{"compound": "wurtzite Al0.75Sc0.25N with Ca on 4.17% of the cation sites and O on 4.17% of the anion sites", "system": "stress-free, one quasi-random Al34Sc12Ca2N46O2 cell", "method": "r²SCAN+rVV10", "effective coordination number of Al": 4.0, "mean bond length of Al [Å]": 1.900, "effective coordination number of Sc": 4.0, "mean bond length of Sc [Å]": 2.080, "effective coordination number of Ca": 4.0, "mean bond length of Ca [Å]": 2.242}
{"compound": "HfO2 with the monoclinic P21/c structure, Al acceptors on 6.25% of the cation sublattice, O-site vacancies (1.56%) providing charge compensation", "system": "clamped to the polar phase's (001) plane at -3% biaxial strain, in its own lowest orientation, one quasi-random Hf30Al2O63 cell", "method": "r²SCAN+rVV10", "effective coordination number of Al": 5.3, "mean bond length of Al [Å]": 1.911, "effective coordination number of Hf": 6.5, "mean bond length of Hf [Å]": 2.094, "effective coordination number of O": 3.3, "mean bond length of O [Å]": 2.082}
{"compound": "wurtzite AlN with Sc on 16.7% of the cation sites", "system": "(0001) film at +1% biaxial strain, one quasi-random Al40Sc8N48 cell", "method": "r²SCAN+rVV10", "effective coordination number of Al": 4.0, "mean bond length of Al [Å]": 1.906, "effective coordination number of Sc": 4.0, "mean bond length of Sc [Å]": 2.074, "effective coordination number of N": 3.9, "mean bond length of N [Å]": 1.923}
{"compound": "Y-substituted Al0.75Sc0.25N in the rocksalt structure (Y cation-site fraction 16.7%)", "system": "stress-free, one quasi-random Al28Sc12Y8N48 cell", "method": "r²SCAN+rVV10", "effective coordination number of Al": 5.5, "mean bond length of Al [Å]": 2.079, "effective coordination number of Sc": 5.8, "mean bond length of Sc [Å]": 2.198, "effective coordination number of Y": 5.8, "mean bond length of Y [Å]": 2.293}
{"compound": "Al-substituted polar orthorhombic ZrO2 with Al on 6.25% of cation sites and 1.56% of the O sites vacant to compensate it", "system": "clamped to the polar phase's (001) plane at -3% biaxial strain, in its own lowest orientation, one quasi-random Zr30Al2O63 cell", "method": "r²SCAN+rVV10", "effective coordination number of Al": 5.0, "mean bond length of Al [Å]": 1.895, "effective coordination number of Zr": 6.5, "mean bond length of Zr [Å]": 2.129, "effective coordination number of O": 3.3, "mean bond length of O [Å]": 2.111}
{"compound": "AlN in the NaCl (B1) structure containing 25% zinc and 8.33% tungsten on the metal sites", "system": "stress-free, one quasi-random Al32Zn12W4N48 cell", "method": "r²SCAN+rVV10", "effective coordination number of Al": 5.7, "mean bond length of Al [Å]": 2.035, "effective coordination number of Zn": 5.8, "mean bond length of Zn [Å]": 2.146, "effective coordination number of W": 5.2, "mean bond length of W [Å]": 1.990}
{"compound": "In-substituted AlN in the rocksalt structure (In cation-site fraction 4.17%)", "system": "stress-free, one quasi-random Al46In2N48 cell", "method": "r²SCAN+rVV10", "effective coordination number of Al": 6.0, "mean bond length of Al [Å]": 2.027, "effective coordination number of In": 6.0, "mean bond length of In [Å]": 2.152, "effective coordination number of N": 5.9, "mean bond length of N [Å]": 2.030}
{"compound": "antipolar o-HfO2 (Pbca) containing 6.25% Al and 3.12% Si on a cation basis plus compensating V_O on 1.56% of the O sublattice", "system": "stress-free, one quasi-random Hf29Al2SiO63 cell", "method": "r²SCAN+rVV10", "effective coordination number of Al": 5.7, "mean bond length of Al [Å]": 1.963, "effective coordination number of Hf": 6.7, "mean bond length of Hf [Å]": 2.125, "effective coordination number of Si": 4.0, "mean bond length of Si [Å]": 1.663}
{"compound": "magnesium- and molybdenum-codoped wurtzite AlN, with 25% and 8.33% of cation sites occupied, respectively", "system": "stress-free, one quasi-random Al32Mg12Mo4N48 cell", "method": "r²SCAN+rVV10", "effective coordination number of Al": 3.8, "mean bond length of Al [Å]": 1.888, "effective coordination number of Mo": 3.9, "mean bond length of Mo [Å]": 1.865, "effective coordination number of Mg": 3.8, "mean bond length of Mg [Å]": 2.049}
{"compound": "wurtzite AlN:Zr with 6.25% cation-site substitution and 2.08% of cation sites vacant for charge compensation", "system": "(0001) film at 0% biaxial strain, one quasi-random Al44Zr3N48 cell", "method": "r²SCAN+rVV10", "effective coordination number of Al": 4.0, "mean bond length of Al [Å]": 1.892, "effective coordination number of Zr": 3.9, "mean bond length of Zr [Å]": 2.055, "effective coordination number of N": 3.9, "mean bond length of N [Å]": 1.898}
{"compound": "In-substituted AlN in the layered hexagonal phase, kept flat, with In at 16.7% cation-site occupancy", "system": "clamped to the wurtzite phase's (0001) plane at 0% biaxial strain, one quasi-random Al40In8N48 cell", "method": "r²SCAN+rVV10", "effective coordination number of Al": 3.3, "mean bond length of Al [Å]": 1.816, "effective coordination number of In": 3.8, "mean bond length of In [Å]": 2.048, "effective coordination number of N": 3.2, "mean bond length of N [Å]": 1.834}
{"compound": "zinc-blende-type AlN alloyed with Dy at a cation fraction of 4.17%", "system": "stress-free, one quasi-random Al46Dy2N48 cell", "method": "r²SCAN+rVV10", "effective coordination number of Al": 4.0, "mean bond length of Al [Å]": 1.896, "effective coordination number of Dy": 4.0, "mean bond length of Dy [Å]": 2.177, "effective coordination number of N": 3.9, "mean bond length of N [Å]": 1.899}
{"compound": "sphalerite-structure AlN:(Mg,Si) with 16.7 at.% Mg and 16.7 at.% Si relative to all cations", "system": "stress-free, one quasi-random Al32Mg8Si8N48 cell", "method": "r²SCAN+rVV10", "effective coordination number of Al": 3.9, "mean bond length of Al [Å]": 1.887, "effective coordination number of Si": 3.9, "mean bond length of Si [Å]": 1.772, "effective coordination number of Mg": 3.9, "mean bond length of Mg [Å]": 2.027}
{"compound": "zinc blende AlN with Be on 4.17% of the cation sites and Hf on 4.17% of the cation sites", "system": "stress-free, one quasi-random Al44Be2Hf2N48 cell", "method": "r²SCAN+rVV10", "effective coordination number of Al": 4.0, "mean bond length of Al [Å]": 1.891, "effective coordination number of Hf": 4.0, "mean bond length of Hf [Å]": 2.023, "effective coordination number of Be": 3.9, "mean bond length of Be [Å]": 1.836}
{"compound": "Ga-substituted Al0.67Sc0.33N in the layered hexagonal phase, kept flat, with Ga at 8.33% cation-site occupancy", "system": "clamped to the wurtzite phase's (0001) plane at +3% biaxial strain, one quasi-random Al28Sc16Ga4N48 cell", "method": "r²SCAN+rVV10", "effective coordination number of Al": 4.2, "mean bond length of Al [Å]": 1.936, "effective coordination number of Sc": 4.7, "mean bond length of Sc [Å]": 2.089, "effective coordination number of Ga": 4.0, "mean bond length of Ga [Å]": 1.963}
{"compound": "aluminum and molybdenum co-doped tetragonal-phase ZrO2 (P42/nmc), at 12.5% and 6.25% of cation sites, respectively", "system": "stress-free, one quasi-random Zr26Al4Mo2O64 cell", "method": "r²SCAN+rVV10", "remark": "the tetragonal cell is distorted, and is tetragonal only on average", "effective coordination number of Al": 4.5, "mean bond length of Al [Å]": 1.849, "effective coordination number of Zr": 6.4, "mean bond length of Zr [Å]": 2.137, "effective coordination number of Mo": 4.8, "mean bond length of Mo [Å]": 1.869}
{"compound": "wurtzite Al0.75Sc0.25N with Ca on 4.17% of the cation sites and Zr on 4.17% of the cation sites", "system": "stress-free, one quasi-random Al32Sc12Zr2Ca2N48 cell", "method": "r²SCAN+rVV10", "effective coordination number of Al": 4.0, "mean bond length of Al [Å]": 1.907, "effective coordination number of Zr": 4.1, "mean bond length of Zr [Å]": 2.064, "effective coordination number of Sc": 4.0, "mean bond length of Sc [Å]": 2.083}
{"compound": "Sc-substituted AlN in the rocksalt structure (Sc cation-site fraction 12.5%)", "system": "stress-free, one quasi-random Al42Sc6N48 cell", "method": "r²SCAN+rVV10", "effective coordination number of Al": 5.9, "mean bond length of Al [Å]": 2.037, "effective coordination number of Sc": 6.0, "mean bond length of Sc [Å]": 2.133, "effective coordination number of N": 5.9, "mean bond length of N [Å]": 2.047}
{"compound": "wurtzite AlN:Hf with 6.25% cation-site substitution and 2.08% of cation sites vacant for charge compensation", "system": "stress-free, one quasi-random Al44Hf3N48 cell", "method": "r²SCAN+rVV10", "effective coordination number of Al": 4.0, "mean bond length of Al [Å]": 1.892, "effective coordination number of Hf": 4.2, "mean bond length of Hf [Å]": 2.047, "effective coordination number of N": 3.9, "mean bond length of N [Å]": 1.898}
{"compound": "sphalerite-structure AlN:(Ca,V) with 16.7 at.% Ca and 8.33 at.% V relative to all cations", "system": "stress-free, one quasi-random Al36Ca8V4N48 cell", "method": "r²SCAN+rVV10", "effective coordination number of Al": 3.9, "mean bond length of Al [Å]": 1.900, "effective coordination number of V": 3.8, "mean bond length of V [Å]": 1.826, "effective coordination number of Ca": 3.9, "mean bond length of Ca [Å]": 2.254}
{"compound": "rock-salt Al0.75Sc0.25N with 18.8% of the cations replaced by Ca and 6.25% of the N atoms removed for charge neutrality", "system": "stress-free, one quasi-random Al27Sc12Ca9N45 cell", "method": "r²SCAN+rVV10", "effective coordination number of Al": 4.4, "mean bond length of Al [Å]": 1.973, "effective coordination number of Sc": 5.0, "mean bond length of Sc [Å]": 2.183, "effective coordination number of Ca": 5.2, "mean bond length of Ca [Å]": 2.393}
{"compound": "wurtzite Al0.75Sc0.25N with In on 2.08% of the cation sites", "system": "stress-free, one quasi-random Al35Sc12InN48 cell", "method": "r²SCAN+rVV10", "effective coordination number of Al": 4.0, "mean bond length of Al [Å]": 1.903, "effective coordination number of Sc": 4.0, "mean bond length of Sc [Å]": 2.074, "effective coordination number of In": 4.0, "mean bond length of In [Å]": 2.116}
{"compound": "zinc-blende-type Al0.75Sc0.25N alloyed with La at a cation fraction of 16.7%", "system": "stress-free, one quasi-random Al28Sc12La8N48 cell", "method": "r²SCAN+rVV10", "effective coordination number of Al": 4.0, "mean bond length of Al [Å]": 1.926, "effective coordination number of Sc": 3.9, "mean bond length of Sc [Å]": 2.083, "effective coordination number of La": 3.9, "mean bond length of La [Å]": 2.364}
{"compound": "wurtzite AlN with Fe on 4.17% of the cation sites", "system": "stress-free, one quasi-random Al46Fe2N48 cell", "method": "r²SCAN+rVV10", "effective coordination number of Al": 4.0, "mean bond length of Al [Å]": 1.889, "effective coordination number of Fe": 4.0, "mean bond length of Fe [Å]": 1.958, "effective coordination number of N": 4.0, "mean bond length of N [Å]": 1.892}